Simulation summary

With DFT (PBE), we obtain for a (10-10)-oriented YZrOs₄ surface (space group P-3m1, No. 164) a specific surface energy of 2.4 J/m2. Calculations on a (001)-oriented KBa₄Au₅ surface (space group Cmcm, No. 63) with DFT (PBE) yield a specific surface energy of 0.3 J/m2.